compound & symmetry & system & theory & result \\
\hline
Sb2Se3 & C2/m & (201) surface, ending in Se over Se and Sb & r²SCAN+rVV10 & surface energy γ 0.3 J/m^2 \\
As3PSi2Zn2 & C2, monoclinic & point defect O_P, Δμ at the growth limit of lowest defect ΔHf & r²SCAN with HSE06 band edges & E_form (EF at midgap) 2.21 eV \\